Calculated properties

Crystal & Symmetry & System & Functional & Remark & Result \\
\hline
CoYGe2 & Cmcm & r2SCAN-optimized geometry with lattice parameters c < a < b & r2SCAN + Boltzmann transport with a constant mean free path & this method missed its lab check; so anisotropic that a polycrystal's value can lie far from the mean & apparent carrier density from the size of the mean Hall coefficient at 295 K 3.65 ×10²² cm⁻³; Hall mobility at 295 K per nm of mean free path 1.26 cm²/(V s) \\
gas-phase ion-pair formation e⁻ + CoCp(CO) → CoCp⁻ + CO⁺ + e⁻ & - & - & ωB97M-V//ωB97X-D3(BJ) & not checked against measurements; a structure keeps a stray imaginary mode & thermochemical threshold energy at 0 K 15.30 eV \\
Al on Hf's site in a stack of amorphous HfO2 between Pt(111) electrodes & - & 9.0 Å from the electrode's outer plane at interface 2, in the amorphous HfO2, at a site bonded to 7 O, 9.9×10¹³ per cm² & LAK & one site in one model; the defect moves or rebonds away from this site; run without spin & charge state at the electrode's Fermi level -1 e; number of Bader electrons that the electrode gains from the defect -0.41; Bader charge of the Al atom 2.58 e \\
reaction Al(CH3)3(g) + 1/3 [CuCl]3(g) → Cu(s) + Al(CH3)2Cl(g) + CH3(g) & - & - & r2SCAN+rVV10//rev-vdW-DF2 & this method missed its lab check, putting depositions too far uphill & electronic reaction energy 0.05 eV; reaction free energy with each gas at 1 bar (200 °C) -0.43 eV; reaction free energy with each gas at 1 bar (300 °C) -0.52 eV; reaction free energy with each gas at 1 bar (400 °C) -0.61 eV \\
hexagonal 2H-WS2 (P63/mmc) with W sites 4.17% occupied by Ta (7.7×10²⁰ dopants/cm³) & - & layered bulk crystal, periodic neutral dopants, pristine r2SCAN+rVV10 cell, no SOC & LAK on r2SCAN+rVV10 geometries & not checked against measurements & Fermi level below the valence band edge 0.408 eV; Fermi level below the conduction band edge 1.548 eV \\
O interstitial in amorphous In-Ga-O (In:Ga = 1:1) & - & at a site where it rests at charge 0 as a peroxide ion, with O bonded to Ga at 1.89 Å, In at 2.21 Å, and O bonded to In at 2.15 Å, Ga at 2.27 Å, In at 2.37 Å & HISS & a learned potential made the glass; not checked against measurements, and a related check on crystals missed; a single hole may be bound too weakly; one site in one model & effective correlation energy U -0.09 eV \\
Au3In & Pmmn & r2SCAN structure, axes a < c < b & PBEsol + Boltzmann transport with a constant relaxation time & the same calculation in r2SCAN missed its lab check on Hall coefficients for a constant mean free path; the mean Hall coefficient's sign depends on the scattering that is assumed & ordinary weak-field Hall coefficient at 295 K (negative if electron-like) (field along a) 0.049 ×10⁻¹⁰ m³/C; ordinary weak-field Hall coefficient at 295 K (negative if electron-like) (field along b) 0.049 ×10⁻¹⁰ m³/C; ordinary weak-field Hall coefficient at 295 K (negative if electron-like) (field along c) 0.235 ×10⁻¹⁰ m³/C; ordinary weak-field Hall coefficient at 295 K (negative if electron-like) (averaged over directions) 0.111 ×10⁻¹⁰ m³/C \\
polar orthorhombic (Pca21) ZrO2 with Sc on 12.5% of the cation sites and F on 6.25% of the anion sites & - & zero stress, single Zr28Sc4O60F4 SQS, single domain, axis 1 ∥ long axis, axis 3 ∥ P (fluorite reference) & r2SCAN & not checked against measurements & elastic constant C11 344 GPa; elastic constant C22 369 GPa; elastic constant C33 370 GPa; elastic constant C23 123 GPa; elastic constant C13 96 GPa; elastic constant C12 130 GPa \\
Ga8Cu3Lu3 & Immm & r²SCAN geometry, a < b < c setting & PBEsol & - & ballistic conductance per area (across the (001) plane) 0.245 ×10¹⁵ S/m²; ballistic conductance per area (across the (100) plane) 0.332 ×10¹⁵ S/m²; ballistic conductance per area (across the (010) plane) 0.340 ×10¹⁵ S/m²; ballistic conductance per area (across the (110) plane) 0.329 ×10¹⁵ S/m²; ballistic conductance per area (across the (101) plane) 0.325 ×10¹⁵ S/m²; ballistic conductance per area (across the (011) plane) 0.333 ×10¹⁵ S/m² \\
cyclo[CH2CH2CH2CH2CH2CH2CH2CH2]/IrSi(011), Si-terminated (axes b < a < c) & - & - & RPBE//rev-vdW-DF2 & the same calculation in rev-vdW-DF2 missed its lab check & adsorption energy (negative if bound) 0.38 eV; formation energy (against CH4(g) and H2(g)) 7.18 eV \\
bixbyite In2O3 & Ia-3 & P replacing O (P_{O}), 1×10²⁰ cm⁻³ defects in the +1 charge state, P displaced from the lattice site on relaxation, without phonon–carrier scattering & HSE06 (partly with r2SCAN force constants) + T-matrix and Boltzmann transport & the same calculation in r2SCAN missed its lab check on dopants that give free carriers; the defect's scattering is probably a little low & mean phonon-defect scattering rate (0.5 THz) 0.098 ns⁻¹; mean phonon-defect scattering rate (1 THz) 1.7 ns⁻¹; mean phonon-defect scattering rate (1.5 THz) 11 ns⁻¹; mean phonon-defect scattering rate (2 THz) 48 ns⁻¹; mean phonon-defect scattering rate (3 THz) 100 ns⁻¹; mean phonon-defect scattering rate (4 THz) 95 ns⁻¹ \\
4H-SiC & - & O-As pair (O_{C}–As_{Si}), 4H polytype, charge +2, spin 1/2, on the hexagonal site of C and the quasi-cubic site of Si, about Cs symmetry, nucleus: As with 3 C at 1.90 Å, part of the defect and with the most spin & DD-PBE0 on HSE06 geometries & the isotropic part lacks core polarization & isotropic ⁷⁵As hyperfine coupling a 957 MHz; axial ⁷⁵As hyperfine coupling b (A∥ = a + 2b) 193 MHz \\
gas-phase reaction e + WF3Cl3 → WF3Cl2 + Cl⁺ + 2e & - & - & CCSD(T)//ωB97X-D3(BJ) & not checked against measurements; some of this molecule's thresholds have a large triples correction & thermochemical threshold energy at 0 K 15.49 eV \\
wz-GaN with a cation-site Dy concentration of 16.7% & - & no applied stress, one SQS realization with cell contents Ga40Dy8N48 & PBEsol & not checked against measurements & electromechanical coupling kt² 4.7 % \\
pair of neutral F and I atoms in vacuum & - & lowest-lying state found, unrestricted orbitals & scalar-relativistic r2SCAN & - & net number of unpaired spins (0.5 Å apart) 0.00; net number of unpaired spins (0.6 Å apart) 0.00; net number of unpaired spins (0.7 Å apart) 0.00; net number of unpaired spins (0.8 Å apart) 0.00; net number of unpaired spins (0.9 Å apart) 0.00; net number of unpaired spins (1 Å apart) 0.00 \\
gas-phase dissociative ionization e⁻ + ZnCl2(NMe3) → ZnCl2 + NMe3⁺ + 2 e⁻ & - & - & r2SCAN-D4//ωB97X-D3(BJ) & not checked against measurements & thermochemical threshold energy at 0 K 8.55 eV \\
alpha-Al2O3 & - & vacancy-C pair (V_{Al}–C_{Al}), charge +2, spin 2, about C1 symmetry, nucleus: O with 4 Al at 1.86 to 2.06 Å, 2.41 Å from the atom with the most spin & r2SCAN on HSE06 geometries & the ground state is unsure & quadrupole coupling eQVzz/h of ¹⁷O -1.34 MHz; net spin on the atom (in its Voronoi cell) 0.182 electrons \\
CuS2 & Pnnm & - & PBEsol + Boltzmann transport & the same calculation in r2SCAN missed its lab check & phonon-limited resistivity at 673 K (along a) 36.7 μΩ cm; phonon-limited resistivity at 673 K (along b) 55.8 μΩ cm; phonon-limited resistivity at 673 K (along c) 51.1 μΩ cm; phonon-limited resistivity at 673 K (averaged over directions) 46.3 μΩ cm \\
a-GaZnO (Ga:Zn = 1:2) & - & Zn atom (neighbours O at 2.04, 2.05, 2.07, 2.19 and 2.20 Å; nearest metal Ga at 2.84 Å; 4.2 Å from the defect) at an O vacancy (charge +1; the missing O was bonded to 2 Ga and 2 Zn; nearest metals Zn at 1.7 Å, Ga at 1.8 Å, Ga at 2.2 Å, Zn at 2.9 Å and Ga at 3.6 Å) & LAK on r2SCAN geometries & a learned potential made the glass; this form is never the stable one in HSE06 & net s spin on the atom (in its PAW sphere) 0.003 electrons; net p spin on the atom (in its PAW sphere) 0.000 electrons; net d spin on the atom (in its PAW sphere) 0.001 electrons \\
wurtzite AlN & P63mc & As on N's site, charge +1, 1 unpaired electron & PBEsol (partly with r2SCAN force constants) + T-matrix & not checked against measurements; the defect's scattering is probably a little low; a weak resonance can come from the cell's size; leaves out scattering by the defect's spin or reorientation; from a small supercell, whose images affect the defect strongly; sensitive to a small gap between the defect's levels & resonant phonon-scattering frequency 3.2 THz \\
baddeleyite (ZrO2) & - & H-La pair (H_{i}–La_{Zr}), charge -2, C1 symmetry, local vibrational mode: the 3rd highest of 3 & HSE06 at r2SCAN's lattice & - & harmonic wavenumber (72-site cell, one k-point) 940 cm-1 \\
reaction Ni(CH3CH(CH3)NC(CH3)NC(CH3)CH3)* → Ni* + CH3CH(CH3)NC(CH3)NC(CH3)CH3* on Ni-terminated δ-Ni2Si(100) (axes b < a < c) & - & - & rev-vdW-DF2 & this method missed its lab check & activation barrier from the adsorbed reactant 0.27 eV \\
gas-phase dissociative ionization e⁻ + nPrSH → CH3CH2CH2S⁺ (rearranged) + H + 2 e⁻ & - & parent molecule: 1-propanethiol & PBE0-D3(BJ)//ωB97X-D3(BJ) & not checked against measurements & thermochemical threshold energy at 0 K 10.43 eV \\
amorphous SiO2 with a surface OH concentration of 4.1 × 10¹⁴ cm⁻² & - & etch step (*O)SiF3 + H2O(g) → *OH + SiF3(OH)(g) (H2O breaking the last Si-O back bond; once the site has reacted with 2 HF), site with one Si atom initially bonded to three F (1.56, 1.57, 1.57 Å) and one O (1.60 Å), 1.45 nm² surface cell & ωB97M-V//r2SCAN+rVV10 & not checked against measurements; one patch of a glass that a learned potential made; one site of one small amorphous model; the surface is metastable, as it has a lower form & adsorption energy before reaction (negative if bound) -0.49 eV; reaction energy (from the separated reactants to the separated products) 0.39 eV; reaction energy (from the separated reactants to the separated products, at the best site found) 0.17 eV; reaction energy (from the separated reactants to the adsorbed products, before desorption) -0.34 eV \\